When the reaction Br* + H* → HBr(g) (recombinative desorption) at the two atoms of one dimer (Ge-Br and Ge-H) on Ge(001)-(2×1) with all other surface sites capped by Cl (2.56 nm² cell) is calculated with rev-vdW-DF2//r2SCAN+rVV10 (remark: r2SCAN+rVV10 missed its lab check on barriers), the activation barrier is 1.26 eV, the reverse barrier (from the adsorbed products) is 0.10 eV and the overall barrier (largest rise from any state to a later one, desorption included) is 1.71 eV.

When a sulfur antisite on the zinc site (S$_\text{Zn}$) in zinc-blende ZnS (net spin 0 μB at charge +2 and 1 μB at charge +1) is calculated with DD-r2SCAN (remark: the spin is unsure), the transition level above valence band (+2/+1) is 0.38 eV and the transition level below conduction band (+2/+1) is 3.55 eV.